DFT results

| Formula | Space group | System | Method | Remark | Substitution energy [eV] |
|---|---|---|---|---|---|
| Cd4Zn3Te7 | R3m | In substituting for Cd (site 1 of 4), 1 in 12 | r2SCAN | doubtful | 1.08 |
| In$_{2}$BiSe$_{4}$ | No. 74 | lead substitutional on indium (PbIn) (6-fold site), on 1 of 8 sublattice sites | PET-OMat-S (machine-learned potential) | - | -0.11 |
| Zr2IrNi3Si4 | P-4m2 | Hf substituting for Zr, 1 in 8 | HSE06 | - | 0.40 |
| Au$_{4}$Ag$_{5}$InSn$_{2}$ | No. 156 | gallium substitutional on tin (GaSn) (site 1 of 2), on 1 of 8 sublattice sites | PET-OMAD-S (machine-learned potential) | - | -0.42 |